Calculated properties

triclinic O$_8$TiV$_3$ in P1 by r2SCAN+U shifted to the HSE06 gap => refractive index at 589 nm (at 35° from b) 2.40, refractive index at 589 nm (at 22° from c) 2.62, refractive index at 589 nm (at 59° from a) 2.75
Sb3SeBr4Cl3 in P3m1 by r2SCAN+rVV10 shifted to the HSE06 gap => refractive index at 589 nm (across c) 2.77, refractive index at 589 nm (along c) 2.61
rhombohedral CuMgTiP3O12 in R3c, No. 161 by r2SCAN shifted to the HSE06 gap => refractive index at 589 nm (across c) 2.32, refractive index at 589 nm (along c) 2.33
monoclinic KMgNaO$_2$ in C2/c by r2SCAN shifted to the HSE06 gap => refractive index at 589 nm (along b) 1.65, refractive index at 589 nm (at 53° from a) 1.65, refractive index at 589 nm (at 17° from c) 1.66